At the SCAN level, W4Se3STe4 (Cm, no. 8) (remark: doubtful: it includes the strain energy of another functional's geometry) shows an energy of mixing from WSeTe and WSTe in the Pm structure of 1.888 meV/atom.
According to SCAN, W2SeSTe2 (P1) (remark: doubtful: it includes the strain energy of another functional's geometry) has an energy of mixing from WSeTe and WSTe in the Pm structure of 1.843 meV/atom.